| compound | space group | system | theory | remark | result |
|---|---|---|---|---|---|
| W_Ta in ε-TaN(10-11) (N termination, site depth 3.7 Å) | - | - | BEEF-vdW on rescaled rev-vdW-DF2 geometries | the same calculation in rev-vdW-DF2 missed its lab check on pure metals | substitutional energy of W at the Ta site (μ_W and μ_Ta from the pure solids) 2.21 eV |
| fragmentation of adsorbed MoO2Br2 into adsorbed MoOBr2 and one oxygen adatom on the Si-terminated (112) face of tetragonal MoSi2 with silicon predeposited at an areal density of 16.9 atoms/nm² | - | 1.24 nm² cell | optB88-vdW//rev-vdW-DF2 | the same calculation in rev-vdW-DF2 missed its lab check on clean surfaces' barriers; the layer has a lower arrangement that the search missed; the barrier may be too high, as the path starts above the reactants' lowest state; the surface itself rearranges; counts from the reactant's rearranged layer; the top may be too high, as its layer is in a higher form than the reactant's | transition-state energy referenced to the vapor-phase reactant -2.06 eV; transition-state destabilisation relative to the clean surface, both energies referenced to the gas (positive = less stable) 0.68 eV |
| amorphous gallium zinc oxide with an atomic Ga:Zn ratio of 2:1 | - | O atom (bonded to 2 Ga and 1 Zn; 3.53 Å from the defect) at an O vacancy holding one H (charge +1; as H on metal; the missing O was bonded to 2 Ga and 1 Zn; nearest metals Ga at 2.1 Å, Zn at 2.4 Å, Ga at 2.5 Å, Ga at 2.6 Å and Zn at 3.2 Å) | LAK on r2SCAN geometries | such values missed their lab check; a learned potential made the glass | NQCC C_Q for ¹⁷O 6.15 MHz |
| a-InGaZnO (In:Ga:Zn = 2:1:3) | - | O atom (bonded to 3 In and 1 Zn; 3.31 Å from the defect) at an O vacancy (charge 0; the missing O was bonded to 3 In and 1 Zn; nearest metals In at 1.7 Å, Zn at 1.9 Å, In at 2.5 Å, In at 2.6 Å and In at 3.2 Å) | r²SCAN | not checked against measurements; a learned potential made the glass; includes a lasting rearrangement of the glass; with the core hole its sign may differ | O 1s BE shift (initial state only) vs. mean O BE of the defect-free film -0.47 eV; initial-state O 1s core-level binding energy shift relative to the same atom in the defect-free structure 0.01 eV |
| C1 N4 Si2 | Aea2, #41 | interstitial Cu (Cu_i) | r2SCAN with HSE06 band edges | a lower state may be missing; a further charge may be stable | highest thermodynamically stable charge state 2 e |
| SiH2(NEt2)2 adsorbed on bare Ti(0001) | - | coverage 0.64 per nm², reacted: split into SiC8H20N2 (on Ti) and 2 × H (on Ti), 1 Si-H and 1 C-H bonds opened | r2SCAN+rVV10 | this method missed its lab check; the slab's magnetism is unchecked; the slab's magnetism is probably much exaggerated | reactive chemisorption energy, gas-phase reference (negative = exothermic) -4.65 eV |
| Os | P63/mmc, #194 | in shear on (0001) along [1-100], other stresses relaxed | RPBE | not checked against measurements | engineering shear strain at peak shear stress 12.6 % |
| the intermediate in the aqueous cleavage of the Sn-O bond of SnF3-OSn(OH)3 (a cluster model of SnO2) by F⁻ | - | 3 further explicit waters, etchant at 1 mol/L, a path on which the metal first binds the new group; at this point: with the bond whole and a new group other than water on the metal | B3LYP-D4/C-PCM | - | Sn(central)–O(leaving) bond length 2.115 Å |
| interstitial H near the interface of HfO2 on Ge(001) | - | 0.2 Å into the amorphous HfO2 from interface 1, the upper (001) face of Ge against HfO2, bonded to 1 O at charge +1, bonded to 1 O at charge -1 | HSE06 | one site in one model; the H stays a proton, with its electrons on the stack's own atoms; this method missed its lab check | isotropic Ge-73 hyperfine coupling constant of the atom with the largest spin density, charge state 0 -140.4 MHz |
| amorphous gallium zinc oxide with an atomic Ga:Zn ratio of 1:5 | - | O atom (bonded to 2 Ga and 1 Zn; to 1 Ga and 2 Zn without the defect; 3.87 Å from the defect) at interstitial H (charge -1; as a hydroxyl; nearest metals Zn at 2.4 Å, Zn at 2.6 Å, Zn at 2.7 Å, Zn at 2.7 Å and Zn at 2.7 Å) | LAK on r2SCAN geometries | such values missed their lab check; a learned potential made the glass; metals trap two of the electrons, and in HSE06 such forms are almost never as stable as charge +1; includes a lasting rearrangement of the glass | NQCC C_Q for ¹⁷O 4.57 MHz |
| adsorbate-free Si(001)-(2×1) | - | reaction GeH3CH3(g) → GeH2CH3* + H* (dissociative adsorption) at neighbouring atoms of two dimers in one row (bare Si and bare Si), 2.36 nm² cell | r2SCAN+rVV10 | this method missed its lab check on barriers | activation energy from the adsorbed state 0.46 eV |
| individual Ni atom on the (100) surface of Nb | - | - | r2SCAN+rVV10 | - | nearest-neighbour distance to Nb at the preferred adsorption site 2.56 Å; perpendicular height over the clean surface's highest atom, in the most favorable site 1.37 Å; QTAIM (Bader) charge at the minimum-energy site -0.88 e; absolute Hirshfeld spin moment of the adatom at its most stable site 0.00 Bohr magnetons |
| amorphous indium zinc oxide with an atomic In:Zn ratio of 1:5 | - | O atom (of a hydroxyl; neighbours Zn at 1.97 Å (which has 4 O), Zn at 2.01 Å (4 O), Zn at 2.02 Å (4 O); H at 1.032 Å; 1.03 Å from the defect) at interstitial H (charge +1; as a hydroxyl; nearest metals Zn at 2.3 Å, Zn at 2.3 Å, Zn at 2.6 Å, Zn at 2.6 Å and Zn at 2.7 Å) | r2SCAN with half a core hole | such values missed their lab check; a learned potential made the glass | change in oxygen K-edge X-ray absorption onset energy from that of the same atom without the defect 2.21 eV; shift in the center of gravity of the O K-edge absorption relative to the same atom without the defect 1.89 eV |
| amorphous In-Ga-Zn oxide (In:Ga:Zn = 1:4:1) | - | Ga atom (bonded to 4 O; to 5 O without the defect; 2.73 Å from the defect) at interstitial H (charge +1; as a hydroxyl; nearest metals Ga at 2.3 Å, Zn at 2.4 Å, Zn at 2.4 Å, Ga at 2.7 Å and Ga at 3.0 Å) | r²SCAN | not checked against measurements; a learned potential made the glass; without the cell's charged background, about 0.2 eV higher per unit of positive charge; with the core hole its sign may differ | Ga 1s BE shift (initial state only) vs. mean Ga BE of the defect-free film -0.04 eV; initial-state Ga 1s core-level binding energy shift relative to the same atom in the defect-free structure 0.09 eV |
| amorphous In-Ga-Zn oxide (In:Ga:Zn = 1:2:1) | - | Zn atom (bonded to 4 O; to 5 O without the defect; 2.86 Å from the defect) at interstitial H (charge -1; as H on metal; nearest metals Ga at 1.6 Å, In at 2.1 Å, Zn at 2.9 Å, Zn at 3.4 Å and Zn at 3.4 Å) | LAK on r2SCAN geometries | such values missed their lab check; a learned potential made the glass; usually not the lowest form at this charge; includes a lasting rearrangement of the glass | ⁶⁷Zn C_Q -14.4 MHz |
| HF-induced Si-Si cleavage of the SiGe model cluster Si(OH)3-Si(GeH3)3 in water | - | 3 further explicit waters, etchant at 1 mol/L, associative path | ωB97M-V/C-PCM//B3LYP-D4 | this method missed its lab check | largest free energy barrier at 25 °C measured from the reactants or any preceding minimum 67.5 kJ/mol; decadic logarithm of the Eyring–Polanyi rate per bond in s⁻¹ at 25 °C with etchant at 1 mol dm⁻³ 1.0 |
| loss of one H atom from adsorbed RhH(CO)4 to the Rh(111) surface, leaving Rh(CO)4* and H*, at a CO precoverage of 6.0 per nm² | - | 1.01 nm² cell | RPBE//rev-vdW-DF2 | a ligand is bound by another atom than usual; the layer rearranges into a higher form than its reference, and a lower one may exist | activation energy of the reverse reaction from the separately adsorbed products 0.92 eV |
| Mo(cyclo[CCHCHCHCH])* → Mo* + cyclo[CCHCHCHCH]* on Si-terminated Mo5Si3(110) | - | - | RPBE//rev-vdW-DF2 | a much lower path may exist; DFT didn't follow the whole path | transition-state energy relative to the adsorbed reactant 2.74 eV |
| Ir1 Si1 | Pnma, #62 | Al diffusion via vacancies, on Si's site, paired with a vacancy of Si, axes b < a < c, rich limits set by the pure elements or spontaneous vacancies, ignoring other compounds | PBEsol on r2SCAN geometries | the same calculation in r2SCAN missed its lab check; diffusion in real samples may be far faster | Ir-rich activation energy for diffusion via equilibrium vacancies 3.24 eV; Si-rich activation energy for diffusion via equilibrium vacancies 4.70 eV |
| Mo at the Σ9 (114)[1-10] symmetric tilt grain boundary in fcc Ir | - | one solute atom per 1.25 nm² | PBEsol | only its sign in r2SCAN was checked against measurements; the parted cell's thin grains changed as it relaxed | Rice-Wang embrittlement energy per solute atom, signed negative for embrittlers and positive for cohesion enhancers, solute at its lowest-energy site on either fracture surface 0.06 eV |
| hydroxylated (001) face of anatase-phase TiO2 bearing 4.7 terminal OH groups per square nanometer | - | O atom (in C8H19O3Ti; bonded to C and Ti; one of 2 alike) of the adsorbed product of the step O-Ti(OtBu)3* + H2O → O-Ti(OH)(OtBu)2* + tBuOH (earlier: Ti(OtBu)4 binds at O-H and loses OtBu as tBuOH), coverage 0.78 per nm² | PBEsol ΔSCF on r2SCAN+rVV10 geometries | its lab check passed, but had no case like this; the real surface's full reconstruction is left out; the product may have lower forms | binding energy Eb of the oxygen 1s level with respect to the vacuum level of the surface without adsorbates (calibrated to one measured line) 536.64 eV; ΔBE(O 1s) vs. the substrate peak 0.96 eV |
| perovskite PbHfO3 | - | stress-free, space group R3c, pseudocubic axes a ≤ b ≤ c | r2SCAN+rVV10 | this method missed its lab check; the cell is polar, so this may be a frozen ferroelectric's response | soft-mode dielectric strength normalised to the sum over all polar phonons (E ∥ a) 0.42; relative weight of the soft mode in the phonon part of the permittivity (E ∥ b) 0.42 |
| wurtzite AlN | - | B–Hf complex (B_Al–Hf_Al), charge 0, spin 1/2, about C1 symmetry, nucleus: N with 4 Al at 1.89 to 1.92 Å, 3.54 Å from the atom with the most spin | DD-PBE0 on HSE06 geometries | - | ¹⁴N Fermi contact hyperfine constant 22.3 MHz; dipolar hyperfine coupling T of ¹⁴N (A∥ = A_iso + 2T) 1.24 MHz; CQ(¹⁴N) 0.33 MHz; net spin within the atom's Voronoi cell 0.050 electrons |
| acetic acid adsorbed on bare Ge(111), with adatoms and rest atoms (2×2) | - | coverage 0.60 per nm², reacted: 1 of its O on 1 Ge, 1 of its C on 1 Ge, inserted into a surface bond, and in the surface 1 Ge-Ge bond opened | RPBE-D3//r2SCAN+rVV10 | the same calculation in r2SCAN+rVV10 missed its lab check; other products may be lower | reactive chemisorption energy, gas-phase reference (negative = exothermic) -0.04 eV |